Calculated properties

crystal  symmetry  theory  elastic constant C33 [GPa]  elastic constant C44 [GPa]  Poisson's ratio (Hill average)  longitudinal speed of sound in a polycrystal [km/s]  transverse speed of sound in a polycrystal [km/s]  elastic Debye temperature [K]  experiment
hcp Re  P63/mmc  GGA-PBEsol  711.7  173.1  0.301  5.517  2.943  400.8  C33 = 682.7 GPa (single crystal, 298 K), C44 = 161 GPa (hexagonal, single crystal, 298 K), Poisson's ratio = 0.26 (polycrystal, 298 K), longitudinal speed of sound = 5.33 km/s (ultrasonic), transverse speed of sound = 2930 m/s (hcp), Debye temperature = 429 K